r2SCAN+rVV10 gives interstitial Ag in Rb4Tl2PbHg8CdS16 (space group F222) a binding energy of one added Ag atom of -0.23 eV and a volume that one added Ag atom takes up of 22.7 Å³.
DFT (r2SCAN) gives Ti$_4$MoB$_2$HTe (space group C2/m) a density of 6.45 g/cm³, an energy above competing phases of 91 meV/atom, a cohesive energy of 5.22 eV/atom and a states at Fermi level of 0.38 per eV per atom.
DFT (r2SCAN) gives LaNb$_2$C$_3$ (space group Immm) an energy above competing phases of 42 meV/atom and a states at Fermi level of 0.31 per eV per atom.
hybrid DFT (HSE06) gives Zn$_2$VO$_4$ (space group Imma) a volume of 11 Å³/atom.
r2SCAN+rVV10 gives W3Cl2F14 (space group P-1) a density of 4.67 g/cm³, an energy above competing phases of 36 meV/atom and a cohesive energy of 4.70 eV/atom.
hybrid DFT (HSE06) gives Ag5Cd3MnAlGe2Te6Se6 (space group P1) a computed band gap of 0.8 eV.
DFT (r2SCAN) predicts that HgBeS$_2$ (space group I$\bar{4}$2d) has a density-of-states mass of the electrons of 0.25 mₑ, a density-of-states mass of the holes of 1.01 mₑ, an electrons' least distance to the next band, among the states near their edge of 0.78 eV, an electron mass in the lightest direction of 0.24 mₑ, an electron mass in the heaviest direction of 0.32 mₑ and a distance from the electrons' edge to the other spin's of 0.00 eV.
DFT (r2SCAN) gives the (0 1 0) Ga$_3$Al$_4$SbAs$_6$ surface (space group Imm2) a surface energy of 0.6 J/m2.
hybrid DFT (HSE06) predicts that Li4Ba6Mg2NF17 (space group P4/mmm) has a computed least direct gap of 2.06 eV and a computed band gap with spin-orbit coupling of 1.83 eV.
hybrid DFT (HSE06) predicts that Au2SiS3 (space group P-1) has a computed least direct gap of 3.35 eV.
DFT (r2SCAN) predicts that the (1-10) surface of Ti15Sn4WO40 (space group P1) (remark: may be polar) has a surface energy of 1.1 J/m2.
hybrid DFT (HSE06) gives Mg$_2$Ga$_3$S$_6$ (space group P1) an energy of formation of -1.0 eV/atom.
DFT (r2SCAN) gives NiPtSi$_2$ (space group Pmc2$_1$) a shear modulus of 93 GPa and a Young's modulus of 238 GPa.
r2SCAN+rVV10 gives Zr$_8$O$_8$TeSe$_3$S$_4$ (space group P4mm) a volume of 16 Å³/atom.
hybrid DFT (HSE06) gives Ir3S8 (space group R-3) a computed band gap of 0.8 eV.
hybrid DFT (HSE06) gives BaGeSiO$_5$ (space group Pna2$_1$) (carriers: electrons) an electron mass in HSE06, in the lightest direction of 0.48 mₑ, an electron mass in HSE06, in the heaviest direction of 0.49 mₑ, an assured density-of-states mass of the electrons in HSE06 of 0.48 mₑ, a complexity factor of the electrons in HSE06 of 1, an assured complexity factor of the electrons in HSE06 of 1 and a least vertical distance from the electrons' band to the next, near its edge, in HSE06 of 0.70 eV.
DFT (r2SCAN) gives Si$_2$(CN$_2$)N$_2$ (space group Aea2) an electronic permittivity by r2SCAN of 3.34.
In experiments on Hf (hexagonal, P63/mmc), the bulk modulus is 110 GPa. DFT (r2SCAN) gives Hf (space group P4132) a bulk modulus of 102 GPa.
r2SCAN+rVV10 predicts that Ac3BiS3 (space group R3c) has a shear modulus of 30 GPa and a Young's modulus of 78 GPa.
r2SCANh predicts that MgAl$_2$SnN$_4$ (space group I$\bar{4}$) has a computed least direct gap of 3.39 eV, a density of 4.41 g/cm³ and an energy above competing phases of 40 meV/atom.
DFT (r2SCAN) gives Co$_5$Ni$_3$B$_4$ (space group Amm2) a largest atomic moment of 1.53 μB, a magnetisation of 0.00 T, a size of the spin polarisation at Fermi level of 0.00 % and a lead of parallel spins over the best other order of -27 meV per magnetic atom.
hybrid DFT (HSE06) predicts that CaBe$_2$N$_2$ (space group P4/mbm) has a computed least direct gap of 2.02 eV.
hybrid DFT (HSE06) predicts that AgCuMgSiS$_4$ (space group Pc) has an energy of formation of -0.8 eV/atom.
r2SCAN+rVV10 gives needle-like SrHfSe3 (space group Pnma) a density of 6.41 g/cm³, an energy above competing phases of 25 meV/atom and a cohesive energy of 5.21 eV/atom.
hybrid DFT (HSE06) gives Na$_{15}$Sc$_7$Ir$_8$O$_{30}$ (space group C2/m) a computed band gap of 3.5 eV.
DFT (r2SCAN) gives Pd$_5$Ag$_6$Sb (space group P4/mmm) an energy of formation of -0.2 eV/atom.
DFT (r2SCAN) gives PaIrSn (space group F$\bar{4}$3m) a net moment of 0.0 μB/atom.
r2SCAN+rVV10 gives In$_3$AsS$_3$ (space group R$\bar{3}$m) a net moment of 0.0 μB/atom.
DFT (r2SCAN) gives In2Ti4N3 (space group R-3m) a volume of 13 Å³/atom.
hybrid DFT (HSE06) gives Ag2SnTeSe2 (space group Cmc21) a computed band gap of 0.8 eV.
DFT (r2SCAN) gives LiCu$_3$SiTe$_4$ (space group Pnma) a density of 5.51 g/cm³ and a cohesive energy of 3.22 eV/atom.
DFT (r2SCAN) predicts that ZrTa$_5$C$_6$ (space group C2/m) has a bulk modulus of 321 GPa.